DFT results

When a neutral Au-site vacancy in PdAu (space group C2/m, monoclinic) (36-site supercell) is calculated with r²SCAN+D3(BJ)-ATM, the density of states within about 0.4 eV of the Fermi energy is 0.932 states/eV per atom.

When Se incorporated on the S sublattice in Sc₄InS₂ (space group P2₁/m, monoclinic) (1 out of 8) is calculated with PBEsol, the density of states within about 0.4 eV of the Fermi energy is 0.642 states/eV per atom.

We ran HSE06 on a neutral Cu vacancy in Mg2ScCu (space group P4mm) (32-atom cell) and found that its density of states within about 0.4 eV of the Fermi energy is 0.463 states/eV per atom.

When a neutral Ga-site vacancy in SrGa₂Al₆ (space group P4/mmm, tetragonal) (36-site supercell) is calculated with HSE06 (remark: doubtful), the density of states within about 0.4 eV of the Fermi energy is 0.331 states/eV per atom.

When La2Ni3Ga2 (space group P21/m) is calculated with HSE06, the density of states within about 0.4 eV of the Fermi energy is 0.500 states/eV per atom.

When Fe substituting for Co (site 4 of 5) in Co5Pt7 (space group Cm) (1 in 15) is calculated with PBEsol, the density of states within about 0.4 eV of the Fermi energy is 1.108 states/eV per atom, the spin polarisation in the vicinity of the Fermi level is -38.67 %, the total spin magnetic moment of the cell is 34.05 Bohr magnetons and the maximum local spin moment is 2.855 Bohr magnetons.

When Hf₃ZrW₄Ag₄ (space group I4mm, tetragonal) is calculated with HSE06, the density of states within about 0.4 eV of the Fermi energy is 0.371 states/eV per atom.

When Sn incorporated on the Zr sublattice in Y₃Zr₂N₄ (space group P3̄m1, trigonal) (1 out of 8) is calculated with HSE06, the density of states within about 0.4 eV of the Fermi energy is 0.294 states/eV per atom.

We ran HSE06 on a neutral Si-on-Ni antisite (site 1 of 3) in Ca2Ni4AlSi3 (space group P-4m2) (30-atom cell) and found that its density of states within about 0.4 eV of the Fermi energy is 0.399 states/eV per atom.

We ran HSE06 on the neutral As self-interstitial in Ti₄As₃ (space group I4̄3d, cubic) (28-site supercell) and found that its density of states within about 0.4 eV of the Fermi energy is 0.514 states/eV per atom.

We ran PBEsol on a neutral Sn-on-Zn antisite in RuZnSn4 (space group I4/mcm) (24-atom cell) and found that its density of states within about 0.4 eV of the Fermi energy is 0.393 states/eV per atom.

When N incorporated on the S sublattice (site 2 of 4) in TaNbW₂S₈ (space group P6̄m2, hexagonal) (1 out of 24) is calculated with v2-sregTM, the density of states within about 0.4 eV of the Fermi energy is 0.392 states/eV per atom.

We ran r2SCAN on Li substituting for Ga (5-fold site) in La2Au4ZnGa3 (space group P-4m2) (1 in 12) and found that its density of states within about 0.4 eV of the Fermi energy is 0.542 states/eV per atom.

When a neutral Al-site vacancy (next to 8 Cu and 4 Ni) in NiCu₅Al₂ (space group P4/mmm, tetragonal) (32-site supercell) is calculated with HSE03, the density of states within about 0.4 eV of the Fermi energy is 0.290 states/eV per atom.

We ran r2SCAN on a neutral Sb-site vacancy in HfZrCSb (space group P6₃mc, hexagonal) (32-site supercell) and found that its density of states within about 0.4 eV of the Fermi energy is 0.474 states/eV per atom.

When RhCo₂NiAl₄ (space group R3̄m, rhombohedral) is calculated with HSE06, the density of states within about 0.4 eV of the Fermi energy is 0.212 states/eV per atom, the spin polarisation in the vicinity of the Fermi level is 0.01 % and the maximum local spin moment is 1.424 Bohr magnetons.